First-principles data

According to DFT-r2SCAN, LaCoSb2 in P4/nmm has a stabilisation energy of non-collinear magnetic order with respect to the lowest-energy collinear order of 0.0 meV per magnetic atom, a non-collinear energy gain ΔE at fixed cell and atomic positions of 0.0 meV per magnetic atom, a noncoplanar energy gain ΔE vs. the lowest collinear or coplanar spin arrangement of 0.0 meV per magnetic atom, an E(trial's own order) − E(lowest order found, collinear or not) of 0.0 meV per magnetic atom, a m_net per magnetic atom (spins free to rotate) of 0.00 Bohr magnetons and a μ₀M (noncollinearity allowed) of 0.00 T.

At the DFT-r2SCAN level, D019 Mn3Ga shows a stabilisation energy of non-collinear magnetic order with respect to the lowest-energy collinear order of 76.8 meV per magnetic atom, a non-collinear energy gain ΔE at fixed cell and atomic positions of 88.5 meV per magnetic atom, a noncoplanar energy gain ΔE vs. the lowest collinear or coplanar spin arrangement of 0.0 meV per magnetic atom, an E(trial's own order) − E(lowest order found, collinear or not) of 76.8 meV per magnetic atom, an angle between the nearest non-collinear spins of 120 degrees and a m_net per magnetic atom (spins free to rotate) of 0.00 Bohr magnetons.

At the r2SCAN+U level, gamma-Fe2WO6 shows a stabilisation energy of non-collinear magnetic order with respect to the lowest-energy collinear order of 0.0 meV per magnetic atom, a non-collinear energy gain ΔE at fixed cell and atomic positions of 0.0 meV per magnetic atom, a noncoplanar energy gain ΔE vs. the lowest collinear or coplanar spin arrangement of 0.0 meV per magnetic atom, an E(trial's own order) − E(lowest order found, collinear or not) of 0.0 meV per magnetic atom, a m_net per magnetic atom (spins free to rotate) of 0.00 Bohr magnetons and a μ₀M (noncollinearity allowed) of 0.00 T.

According to DFT-r2SCAN, TiAuAl in P6_3/mmc has a stabilisation energy of non-collinear magnetic order with respect to the lowest-energy collinear order of 0.0 meV per magnetic atom, a non-collinear energy gain ΔE at fixed cell and atomic positions of 0.0 meV per magnetic atom, a noncoplanar energy gain ΔE vs. the lowest collinear or coplanar spin arrangement of 0.0 meV per magnetic atom, an E(trial's own order) − E(lowest order found, collinear or not) of 0.0 meV per magnetic atom, a m_net per magnetic atom (spins free to rotate) of 0.00 Bohr magnetons and a μ₀M (noncollinearity allowed) of 0.00 T.